r²SCAN gives rhombohedral Zr3Ca2Li5N7 [R3m] a net magnetic moment of 0.00 μB per atom. HSE gives orthorhombic Hf2N2Te [Fmm2] a computed band gap of 0.48 eV.